compound & symmetry & system & functional & remark & result \\
\hline
ordered Hg$_{0.25}$Zn$_{0.75}$Se$_{0.25}$Te$_{0.75}$ & R3m, No. 160 & 1 GPa & DFT-PBEsol & without LO-TO splitting & highest zone-center phonon frequency 221 cm⁻¹ \\
K2 Mg1 S1 Te2 Zn1 & Cm, No. 8 & - & PET-OMat-S (machine-learned potential) & - & formation energy -0.98 eV per atom \\
C1 Hf1 Nb1 Sn1 & P6$_{3}$mc, No. 186 & - & OFR2 & - & density of states within about 0.2 eV of the Fermi level 0.536 states/eV per atom \\
AgTaTe$_{3}$ (silver tantalum telluride) & Cmcm, No. 63 & - & hybrid DFT (HSE06) & doubtful: it includes the strain energy of another functional's geometry & formation energy -0.32 eV per atom \\